Simulation summary

Compound	Theory	Remark	ΔE relative to the ZB phase [meV atom⁻¹]
wurtzite zinc selenide	Stillinger-Weber (force field)	doubtful: it includes the strain energy of another functional's geometry	0.07